Simulation summary

Q: What does a mean-field microkinetic model on rev-vdW-DF2 (worse than guessing on published processes) give for Ru(0001) surface under thermal ALD of Ru with [RuCl₂(CO)₃]2 and (CH₃)₂NNH₂ supplied in turn (doses: 10 Pa for 2 s then 100 Pa for 10 s, with 5 s purges) (remark: this model missed its lab check; the model has no sink for the precursor's carbon, so any that stays limits growth; by-products leave only because the model's crowding weakens their binding; unlimited, CVD-like growth from an endless supply of gas)?
A: The net Ru GPC at 400 °C is 19 atoms/nm².